The initial uptake of methoxo(methyl)bis(methylcyclopentadienyl)hafnium after the inhibitor acetic acid (100 Pa; a layer with a one-molecule gap in each cell wherever it stays) on bare W(110) versus amorphous Si3N4 with 4.3 NH2 and 4.3 NH per nm² (precursor at 10 Pa) was studied in transition-state theory on optB88-vdW//r²SCAN+rVV10 (no better than guessing on published processes) (remark: r2SCAN+rVV10 missed its lab check on sticking probabilities; first steps on ideal surfaces, not a film's selectivity; one patch of a glass that a learned potential made; the slab has a lower form; this approach missed its lab check on selectivity; uptake on Si3N4 may be too low; uptake on W(110) is rough), where its log10 of the uptake selectivity for W(110) over Si3N4 (ratio of rates) at 150 °C equals -9.2, its log10 of the uptake selectivity for W(110) over Si3N4 (ratio of rates) at 250 °C equals -7.4 and its log10 of the uptake selectivity for W(110) over Si3N4 (ratio of rates) at 350 °C equals -6.1.